Simulation summary

LiTlMnI4 [I-4] by r2SCAN+U+rVV10 -> NN Li–I separation 2.72 angstrom, NN Mn–I separation 2.76 angstrom, NN Tl–I separation 3.47 angstrom
Li3NpS3 [R-3] by r²SCAN -> NN Li–S separation 2.45 angstrom, NN Np–S separation 2.81 angstrom
Hf3Ni3As4 [I-43d] by r²SCAN -> NN Ni–As separation 2.39 angstrom, NN Hf–Ni separation 2.63 angstrom
Zr2CAs [P63/mmc] by r²SCAN -> NN Zr–C separation 2.38 angstrom, NN Zr–As separation 2.75 angstrom
PaReAl2 [P21/m] by r²SCAN -> NN Pa–Re separation 2.61 angstrom, NN Re–Al separation 2.66 angstrom
Hf5Sn3Ge [P63/mcm] by r²SCAN -> NN Hf–Ge separation 2.70 angstrom, minimum Hf–Hf interatomic distance 2.91 angstrom, NN Hf–Sn separation 2.94 angstrom
Fe2VO3(PO4) [Cm] by r2SCAN+U -> NN P–O separation 1.54 angstrom, NN V–O separation 1.69 angstrom, NN Fe–O separation 2.06 angstrom
C14H10N4O4 [P-1] by r2SCAN+rVV10 -> NN H–O separation 1.06 angstrom, NN C–H separation 1.08 angstrom, NN C–N separation 1.16 angstrom, NN C–O separation 1.22 angstrom, minimum C–C interatomic distance 1.38 angstrom
Rb3LaBi2Te6 [C2/m] by r2SCAN+rVV10 -> NN Bi–Te separation 3.16 angstrom, NN La–Te separation 3.24 angstrom, NN Rb–Te separation 3.60 angstrom
Ti5VN3 [Cmmm] by r²SCAN -> NN V–N separation 2.01 angstrom, NN Ti–N separation 2.04 angstrom
Ti5Sn3P [P63/mcm] by r²SCAN -> NN Ti–P separation 2.46 angstrom, minimum Ti–Ti interatomic distance 2.78 angstrom, NN Ti–Sn separation 2.85 angstrom
Y2Au3In [Fmmm] by r²SCAN -> NN Au–In separation 2.70 angstrom, NN Y–Au separation 3.21 angstrom